Simulation summary

| Formula | Symmetry | Case | Theory | Remark | Result |
|---|---|---|---|---|---|
| near-interface In_As in the HfO2/In-terminated InAs(001) system | - | 1.1 Å into the InAs from interface 2, the lower cation-terminated (001) face of InAs against HfO2, at a site bonded to 4 In | HSE06 | one site in one model; one charge is only metastable; this method missed its lab check; includes rebonding | position of the vertical -1 → 0 level above the top of the valence band of InAs 0.11 eV; E_rel (q: -1 → 0, after the vertical transition) 0.54 eV; offset ΔQ of the potential energy minima in the configuration coordinate diagram, 0/-1 25.0 amu^½ Å |
| HfO2 | Pca21 | Zr on Hf's site next to Zr on Hf's site, charge -1, spin 1/2, about C1 symmetry, nucleus: O with 1 Hf at 2.03 Å and 2 Zr at 2.08 to 2.12 Å, 2.12 Å from the atom with the most spin | HSE06 | the electron may be partly the host's own | isotropic part of the ¹⁷O hyperfine tensor 4.65 MHz; anisotropic part b of the ¹⁷O hyperfine interaction (A∥ = a_iso + 2b) -1.63 MHz; ¹⁷O quadrupole coupling constant 1.40 MHz; EFG asymmetry parameter η 0.20; atomic spin population (Voronoi partitioning) 0.034 electrons; atomic s spin population ρs (PAW sphere) -0.001 electrons |